Simulation summary

compound	space group	functional	result
MnNi2	P4/mmm	r²SCAN	ρ 8.37 g/cm^3; formation energy with respect to competing phases 21 meV/atom; cohesive energy per atom 4.39 eV atom⁻¹; DOS at EF 0.47 per eV per atom
Ti₃PbC	Cmcm	r²SCAN	ρ 7.55 g/cm^3; formation energy with respect to competing phases -25 meV/atom; cohesive energy per atom 5.48 eV atom⁻¹; DOS at EF 0.57 per eV per atom
NaFe₃O₅	Pnnm	r²SCAN+U	ρ 4.61 g/cm^3; formation energy with respect to competing phases 17 meV/atom
Bi₂Au₄O₅	Pnna	r²SCAN	ρ 11.47 g/cm^3; formation energy with respect to competing phases 127 meV/atom; cohesive energy per atom 3.49 eV atom⁻¹